Simulation summary

At the r2SCAN on HSE06 geometries level, a complex of Be replacing Si and F replacing C in 4H-SiC (4H polytype, charge 0, spin 1/2, on the hexagonal site of Si and the quasi-cubic site of C, about C1 symmetry, nucleus: F with 2 Si at 1.85 Å, part of the defect, 2.58 Å from the atom with the most spin) (remark: this charge is never the stable one) shows a site spin magnetisation (Voronoi-cell integration) of 0.110 electrons.

According to HSE06, Ta on Hf's site next to Y on Hf's site in HfZrO4 in Pc (polar orthorhombic phase, Hf and Zr in alternate (001) planes, charge +1, spin 1/2, about C1 symmetry, nucleus: Hf with 7 O at 2.03 to 2.22 Å, 2.21 Å from the atom with the most spin) (remark: a lower, rearranged state exists) has a site spin magnetisation (Voronoi-cell integration) of -0.018 electrons, an integrated s spin density inside the atomic PAW sphere of -0.001 electrons, a net p-electron spin within the atom's projector augmented-wave sphere of -0.001 electrons and a d-orbital spin population in the atom's PAW sphere of -0.017 electrons.